First-principles data

Q: What does r2SCAN give for trigonal YScSe2 (space group #164)?
A: The width of the hyperbolic energy window is 0.00 eV, the C* (CIE L*C*h) is 38, the CIE 1976 lightness (L*) is 67, the a* (redness/greenness) is 8, the colour coordinate b* is 37 and the lowest plasma energy Ep over electric-field directions is 3.29 eV.